DFT results

r²SCAN run on amorphous indium gallium zinc oxide with an atomic ratio of In:Ga:Zn = 1:4:1, O atom (bonded to 1 In and 2 Ga; 2.74 Å from the defect) at an O vacancy (charge 0; the missing O was bonded to 3 Ga and 1 Zn; nearest metals Ga at 1.4 Å, Ga at 1.8 Å, Ga at 2.4 Å, Zn at 2.5 Å and Ga at 3.7 Å) (remark: such values missed their lab check; a learned potential made the glass) finished: quadrupole coupling C_Q of ¹⁷O = 3.76 MHz, field-gradient asymmetry η = 0.78